DFT results

monoclinic zirconium(IV) oxide, Nb–F defect pair (Nb_Zr–Fᵢ), charge -2, spin 1, about C1 symmetry, nucleus: Zr with 7 O at 2.03 to 2.30 Å, 3.39 Å from the atom with the most spin; DD-PBE0 on HSE06 geometries; spin-up minus spin-down electron count in the atom's Voronoi cell 0.009 electrons